Simulation summary

[r2SCAN meta-GGA] V₄Al [Fmmm], fixed Nb₄Al cell: calculated energy band gap = 0.0 eV
[r2SCAN+D3(BJ)] C6H4N2O4 [P21/c]: calculated energy band gap = 2.8 eV
[HSE06 hybrid DFT] TaZnIn₂ [P4/mmm]: calculated energy band gap = 0.0 eV
[HSE06 hybrid DFT] Fe₂Si₈As₃P₅ [P1], 47% unlike-species pairs, P1 ordering: calculated energy band gap = 1.8 eV
[HISS] CoNi2CuSn4 [P3m1]: calculated energy band gap = 0.0 eV
[HSE03] CoSnAl₂ [Cmcm]: calculated energy band gap = 0.0 eV
[HSE06 hybrid DFT] HfVSe₃Te [P3m1], fixed HfTaSe₃Te cell: calculated energy band gap = 0.0 eV
[DFT-LDA] C₈H₆S₂ [P2₁/c]: calculated energy band gap = 2.6 eV
[HSE06 hybrid DFT] FeAu₂Ag₆ [C2/m]: calculated energy band gap = 0.0 eV
[DFT (PBEsol)] Cu3IrIn8 [Pm-3m]: calculated energy band gap = 0.0 eV
[DFT (PBEsol)] B₂NSb, two-dimensional (2D) nanosheet, biaxially strained in plane by +2.25%: calculated energy band gap = 0.2 eV
[r2SCAN+D3(BJ)] Li₂CaPbCl₆ [R3], +3% uniaxial strain parallel to [0001]: calculated energy band gap = 4.8 eV
[DD-RSH-CAM] C2H6Hg [P21/c]: calculated energy band gap = 6.5 eV
[HSE06 hybrid DFT] Al₈PAs₅Sb₂ [R3m]: calculated energy band gap = 1.1 eV
[optPBE-vdW] Ga₇N₅P₂ [R3m]: calculated energy band gap = 0.0 eV
[DFT (PBEsol)] Zn₃MnO₄ [Pmmm]: calculated energy band gap = 0.0 eV
[MS0] Mg₂SnSe₄ [Fd-3m], under biaxial strain of -0.8% in the (001) plane: calculated energy band gap = 0.0 eV
[DFT-LDA] Pb2CdHgSe4 [I-42m]: calculated energy band gap = 0.4 eV
[HSE06 hybrid DFT] ordered NiS₀.₅Se₀.₅ [I-4m2] (remark: doubtful): calculated energy band gap = 0.8 eV
[DD-r2SCANH] AgAlIBr3 [P1]: calculated energy band gap = 5.6 eV
[HSE06 hybrid DFT] BaCuBiS₃ [P2₁/m], +0.75% uniaxial strain parallel to [010]: calculated energy band gap = 1.8 eV
[MGGAC] TeO₂ [Aea2] (remark: doubtful: so small a gap may close between the k-points): calculated energy band gap = 0.1 eV [experiment: TeO2 (amorphous): optical gap = 3.79 eV (UV optical absorption)]
[HSE12s] Pt₂Al₃ [P-3m1], +2% strain along [11-20], no Poisson relaxation: calculated energy band gap = 0.0 eV
[HSE06+D3] Al2InGaSe2S2 [P1]: calculated energy band gap = 2.3 eV